Simulation summary

Q: What does PBE0-D3(BJ)//ωB97X-D3(BJ) give for the gas-phase dissociative electron attachment e⁻ + BCl2(Me-amd) → BCl(Me-amd)⁻ + Cl (Me-amd: N,N'-dimethylacetamidinato) (remark: not checked against measurements)?
A: The thermodynamic threshold (T = 0 K) is 4.05 eV.